Simulation summary

When strontium palladium silicide (SrPdSi3) (I4mm) is calculated with PET-OMAD-S (machine-learned potential) (remark: without LO-TO splitting), the ω_max(Γ) is 363 cm⁻¹.